crystal	space group	method	energy relative to the composition-weighted average of GaAl3As2PSb and GaIn3As2PSb in their Pm forms [meV atom⁻¹]
GaAl2InAs2PSb	Pm	LDA	-0.096